Task: estimate the r2SCAN with semicore states result for an O atom (bonded to 2 Ga and 1 Zn at 1.83 to 1.88 Å) in amorphous GaZnO_x (Ga/Zn = 5/1) (defect-free, melt-quenched sample 8) (remark: such values missed their lab check; a learned potential made the glass).
Answer: nuclear quadrupole coupling constant C_Q of ¹⁷O 4.77 MHz

Task: estimate the HSE06 on r2SCAN geometries result for an O atom (bonded to 4 Zn; 3.55 Å from the defect) at an O vacancy holding two H (charge 0; as two H on metals; the missing O was bonded to 1 Ga and 3 Zn; nearest metals Ga at 1.6 Å, Zn at 2.1 Å, Zn at 2.2 Å, Zn at 3.0 Å and Zn at 3.5 Å) in amorphous GaZnO_x (Ga/Zn = 1/5) (remark: such values missed their lab check; a learned potential made the glass; includes a lasting rearrangement of the glass).
Answer: nuclear quadrupole coupling constant C_Q of ¹⁷O 3.55 MHz

Q: What does HSE06 on r2SCAN geometries give for an O atom (bonded to 1 In, 1 Ga and 1 Zn; 3.30 Å from the defect) at an O vacancy (charge 0; the missing O was bonded to 1 In, 1 Ga and 1 Zn; nearest metals In at 1.8 Å, Ga at 2.5 Å, Zn at 2.6 Å, Zn at 2.7 Å and In at 3.3 Å) in amorphous In-Ga-Zn oxide (In:Ga:Zn = 3:2:1) (remark: such values missed their lab check; a learned potential made the glass; it may ionize in a larger cell)?
A: The nuclear quadrupole coupling constant C_Q of ¹⁷O is 4.67 MHz.

Task: estimate the LAK on r2SCAN geometries result for an O atom (bonded to 1 In, 1 Ga and 2 Zn at 1.89 to 2.26 Å) in a-In–Ga–Zn–O with cation ratio In:Ga:Zn = 1:3:2 (defect-free, melt-quenched sample 8) (remark: such values missed their lab check; a learned potential made the glass).
Answer: nuclear quadrupole coupling constant C_Q of ¹⁷O 3.13 MHz

Task: estimate the LAK on r2SCAN geometries result for an O atom (bonded to 1 In and 3 Ga; 3.41 Å from the defect) at interstitial H (charge +1; as a hydroxyl; nearest metals Ga at 2.2 Å, Ga at 2.4 Å, Ga at 2.7 Å, Ga at 2.7 Å and Ga at 2.8 Å) in amorphous InGaO_x (In/Ga = 1/2) (remark: such values missed their lab check; a learned potential made the glass; includes a lasting rearrangement of the glass).
Answer: nuclear quadrupole coupling constant C_Q of ¹⁷O 2.84 MHz

Q: What does LAK on r2SCAN geometries give for an O atom (bonded to 4 In at 2.09 to 2.25 Å) in a-In–Ga–Zn–O with cation ratio In:Ga:Zn = 10:1:1 (defect-free, melt-quenched sample 7) (remark: such values missed their lab check; a learned potential made the glass)?
A: The nuclear quadrupole coupling constant C_Q of ¹⁷O is -3.61 MHz.

Q: What does r2SCAN meta-GGA give for an O atom (bonded to 3 Ga; 2.62 Å from the defect) at interstitial H (charge -1; as a hydroxyl; nearest metals Zn at 2.4 Å, Ga at 2.4 Å, Ga at 2.4 Å, Ga at 2.5 Å and Ga at 2.7 Å) in amorphous In-Ga-Zn oxide (In:Ga:Zn = 1:4:1) (remark: such values missed their lab check; a learned potential made the glass; metals trap two of the electrons, and in HSE06 such forms are almost never as stable as charge +1; includes a lasting rearrangement of the glass)?
A: The nuclear quadrupole coupling constant C_Q of ¹⁷O is 6.31 MHz and the ηQ is 0.28.

Task: estimate the HSE06 on r2SCAN geometries result for an O atom (bonded to 2 Ga and 1 Zn; 3.10 Å from the defect) at an O vacancy holding two H (charge +2; as one H on metal and a hydroxyl; the missing O was bonded to 2 Ga and 2 Zn; nearest metals Ga at 1.9 Å, Zn at 1.9 Å, Ga at 2.4 Å, Zn at 2.5 Å and Zn at 3.3 Å) in amorphous GaZnO_x (Ga/Zn = 2/1) (remark: such values missed their lab check; a learned potential made the glass).
Answer: nuclear quadrupole coupling constant C_Q of ¹⁷O 5.48 MHz

Task: estimate the LAK on r2SCAN geometries result for an O atom (bonded to 1 In and 2 Ga at 1.90 to 2.14 Å) in a-In–Ga–Zn–O with cation ratio In:Ga:Zn = 2:3:1 (defect-free, melt-quenched sample 4) (remark: such values missed their lab check; a learned potential made the glass).
Answer: nuclear quadrupole coupling constant C_Q of ¹⁷O 5.31 MHz

Q: What does HSE06 on r2SCAN geometries give for an O atom (neighbours Ga at 1.83 Å (which has 4 O), Zn at 1.96 Å (3 O), In at 2.09 Å (5 O); 2.73 Å from the defect) at interstitial H (charge -1; as H on metal; nearest metals Zn at 1.6 Å, In at 1.9 Å, In at 3.0 Å, In at 3.4 Å and In at 3.5 Å) in amorphous In-Ga-Zn oxide (In:Ga:Zn = 3:1:1) (remark: such values missed their lab check; a learned potential made the glass; usually not the lowest form at this charge; the sign means little, as η is near 1)?
A: The nuclear quadrupole coupling constant C_Q of ¹⁷O is 4.53 MHz and the ηQ is 0.90.

Task: estimate the LAK on r2SCAN geometries result for an O atom (bonded to 2 In and 1 Ga; 3.64 Å from the defect) at interstitial H (charge +1; as a hydroxyl; nearest metals In at 2.5 Å, Ga at 2.6 Å, In at 2.6 Å, Ga at 2.8 Å and In at 2.8 Å) in amorphous In-Ga oxide (In:Ga = 2:1) (remark: such values missed their lab check; a learned potential made the glass).
Answer: nuclear quadrupole coupling constant C_Q of ¹⁷O 4.93 MHz

Q: What does r2SCAN meta-GGA give for an O atom (bonded to 2 Ga and 1 Zn; 3.59 Å from the defect) at an O vacancy (charge 0; the missing O was bonded to 1 Ga and 3 Zn; nearest metals Ga at 1.6 Å, Zn at 1.6 Å, Zn at 2.1 Å, Zn at 2.4 Å and Ga at 3.4 Å) in a-In–Ga–Zn–O with cation ratio In:Ga:Zn = 1:3:6 (remark: such values missed their lab check; a learned potential made the glass)?
A: The nuclear quadrupole coupling constant C_Q of ¹⁷O is 3.96 MHz and the ηQ is 0.82.

Task: estimate the r2SCAN meta-GGA result for an O atom (bonded to 4 In; 3.20 Å from the defect) at interstitial H (charge -1; as a hydroxyl; nearest metals In at 2.5 Å, In at 2.6 Å, In at 2.6 Å, Ga at 2.7 Å and Zn at 3.0 Å) in a-In–Ga–Zn–O with cation ratio In:Ga:Zn = 5:1:3 (remark: such values missed their lab check; a learned potential made the glass; it may ionize in a larger cell; metals trap two of the electrons, and in HSE06 such forms are almost never as stable as charge +1).
Answer: nuclear quadrupole coupling constant C_Q of ¹⁷O 1.61 MHz and ηQ 0.49

Task: estimate the LAK on r2SCAN geometries result for an O atom (bonded to 3 Ga at 1.82 to 2.15 Å) in amorphous Ga2O3 (defect-free, melt-quenched sample 7) (remark: such values missed their lab check; a learned potential made the glass).
Answer: nuclear quadrupole coupling constant C_Q of ¹⁷O 5.52 MHz

Task: estimate the LAK on r2SCAN geometries result for an O atom (bonded to 1 In, 1 Ga and 1 Zn; 3.96 Å from the defect) at interstitial H (charge +1; as a hydroxyl; nearest metals Zn at 2.4 Å, Zn at 2.5 Å, Zn at 2.6 Å, Ga at 2.9 Å and Zn at 3.2 Å) in a-In–Ga–Zn–O with cation ratio In:Ga:Zn = 2:1:3 (remark: such values missed their lab check; a learned potential made the glass; includes a lasting rearrangement of the glass).
Answer: nuclear quadrupole coupling constant C_Q of ¹⁷O 5.58 MHz

Task: estimate the r2SCAN meta-GGA result for an O atom (of a hydroxyl; neighbours Zn at 2.00 Å (which has 4 O), Zn at 2.05 Å (4 O), Zn at 2.34 Å (5 O); H at 0.981 Å; 0.98 Å from the defect) at interstitial H (charge +1; as a hydroxyl; nearest metals Zn at 2.3 Å, Zn at 2.4 Å, Ga at 2.6 Å, Zn at 2.7 Å and Zn at 3.1 Å) in amorphous GaZnO_x (Ga/Zn = 1/2) (remark: such values missed their lab check; a learned potential made the glass; includes a lasting rearrangement of the glass).
Answer: nuclear quadrupole coupling constant C_Q of ¹⁷O -4.78 MHz and ηQ 0.10

Q: What does r2SCAN meta-GGA give for an O atom (bonded to 1 Ga and 2 Zn; 3.11 Å from the defect) at an O vacancy holding two H (charge 0; as two H on metals; the missing O was bonded to 1 Ga and 2 Zn; nearest metals Ga at 1.8 Å, Zn at 2.0 Å, Zn at 2.1 Å, Zn at 2.8 Å and Zn at 3.7 Å) in amorphous Ga-Zn oxide (Ga:Zn = 1:1) (remark: such values missed their lab check; a learned potential made the glass)?
A: The nuclear quadrupole coupling constant C_Q of ¹⁷O is 5.35 MHz and the ηQ is 0.45.

Q: What does r2SCAN meta-GGA give for an O atom (bonded to 3 In and 1 Ga; to 2 In and 1 Ga without the defect; 3.66 Å from the defect) at two interstitial H from a split H2 (charge 0; as one H on metal and a hydroxyl; the metals nearest to either H are Zn at 1.6 Å, Zn at 1.9 Å, Ga at 2.3 Å, Zn at 2.5 Å and In at 2.7 Å) in a-In–Ga–Zn–O with cation ratio In:Ga:Zn = 3:1:2 (remark: such values missed their lab check; a learned potential made the glass; includes a lasting rearrangement of the glass; the sign means little, as η is near 1)?
A: The nuclear quadrupole coupling constant C_Q of ¹⁷O is -2.58 MHz and the ηQ is 0.96.

Q: What does LAK on r2SCAN geometries give for an O atom (bonded to 1 In and 3 Zn; 3.98 Å from the defect) at interstitial H (charge +1; as a hydroxyl; nearest metals Zn at 2.4 Å, Zn at 2.4 Å, Zn at 2.5 Å, Zn at 2.6 Å and Zn at 2.7 Å) in amorphous In-Zn oxide (In:Zn = 1:5) (remark: such values missed their lab check; a learned potential made the glass; includes a lasting rearrangement of the glass)?
A: The nuclear quadrupole coupling constant C_Q of ¹⁷O is -2.85 MHz.

Q: What does r2SCAN with semicore states give for an O atom (bonded to 4 In at 2.14 to 2.25 Å) in amorphous In-Zn oxide (In:Zn = 2:1) (defect-free, quenched sample 5) (remark: such values missed their lab check; a learned potential made the glass)?
A: The nuclear quadrupole coupling constant C_Q of ¹⁷O is -2.28 MHz.

Q: What does r2SCAN meta-GGA give for an O atom (bonded to 3 Zn; to 1 In and 3 Zn without the defect; 3.37 Å from the defect) at an O vacancy (charge 0; the missing O was bonded to 1 Ga and 3 Zn; nearest metals Ga at 1.4 Å, Zn at 1.7 Å, Zn at 1.7 Å, Zn at 2.3 Å and Zn at 3.3 Å) in a-In–Ga–Zn–O with cation ratio In:Ga:Zn = 1:1:2 (remark: such values missed their lab check; a learned potential made the glass; the sign means little, as η is near 1)?
A: The nuclear quadrupole coupling constant C_Q of ¹⁷O is 1.90 MHz and the ηQ is 0.97.

Q: What does LAK on r2SCAN geometries give for an O atom (neighbours Ga at 1.85 Å (which has 4 O), Ga at 1.95 Å (4 O), Ga at 1.97 Å (4 O); 2.09 Å from the defect) at an O vacancy (charge +2; the missing O was bonded to 2 Ga and 1 Zn; nearest metals Ga at 1.9 Å, Zn at 2.3 Å, Ga at 2.6 Å, Zn at 3.2 Å and Zn at 3.2 Å) in a-In–Ga–Zn–O with cation ratio In:Ga:Zn = 1:2:1 (remark: such values missed their lab check; a learned potential made the glass)?
A: The nuclear quadrupole coupling constant C_Q of ¹⁷O is 6.03 MHz and the ηQ is 0.11.

Q: What does LAK on r2SCAN geometries give for an O atom (bonded to 3 In at 2.08 to 2.13 Å) in a-In–Ga–Zn–O with cation ratio In:Ga:Zn = 4:1:1 (defect-free, melt-quenched sample 5) (remark: such values missed their lab check; a learned potential made the glass)?
A: The nuclear quadrupole coupling constant C_Q of ¹⁷O is 4.04 MHz.

Task: estimate the LAK on r2SCAN geometries result for an O atom (neighbours Zn at 1.99 Å (which has 4 O), Zn at 2.02 Å (3 O), In at 2.08 Å (4 O), Zn at 2.20 Å (4 O); 2.52 Å from the defect) at an O vacancy holding one H (charge +1; as H on metal; the missing O was bonded to 1 In and 3 Zn; nearest metals Zn at 1.7 Å, In at 1.9 Å, Zn at 2.2 Å, Zn at 2.7 Å and In at 3.3 Å) in amorphous InZnO_x (In/Zn = 1/2) (remark: such values missed their lab check; a learned potential made the glass).
Answer: nuclear quadrupole coupling constant C_Q of ¹⁷O -1.94 MHz and ηQ 0.71